Q: What does transition-state theory on optB88-vdW//r2SCAN+rVV10 give for the reaction C6H4N3* + H2 → benzotriazole + H* at a full inhibitor layer of benzotriazole (bound by benzotriazole + OH* → C6H4N3* + H2O; 3.6 per nm²) on a-Al2O3 with an OH site density of 7.2 sites/nm² (surface cell area 1.11 nm², p = 10 Pa) (remark: r2SCAN+rVV10 missed its lab check on layers' densities and losses; includes a surface proton's move; one patch of a glass that a learned potential made; other bonds change too; the loss may only thin the layer; the slab has a lower form)?
A: The log10(net TOF / s⁻¹) at 150 °C, without competing reactions is -19.6, the log10(net TOF / s⁻¹) at 250 °C, without competing reactions is -14.6, the log10(net TOF / s⁻¹) at 350 °C, without competing reactions is -11.6 and the log10(net TOF / s⁻¹) at 450 °C, without competing reactions is -9.6.

Q: What does rev-vdW-DF2//r2SCAN+rVV10 give for a full inhibitor layer of butanethiol (bound by BuSH + OH* → C4H9S* + H2O) on amorphous WO3 with 4.1 OH per nm² (a model of tungsten's native oxide) (1.46 nm² cell, 4.1 molecules per nm²) (remark: r2SCAN+rVV10 missed its lab check on layers' densities and losses; one patch of a glass that a learned potential made; the full layer is unfavourable at 200 °C and 100 Pa; this layer may not form)?
A: The average reaction energy per molecule is 0.13 eV and the reaction energy of putting back the most weakly held molecule is 0.29 eV.